Q: What does r2SCAN+rVV10 give for KF (100) on PbS (100)?
A: The work of separation is 0.278 J/m², the shortest distance across is 2.75 Å and the interface dipole is -0.917 eV.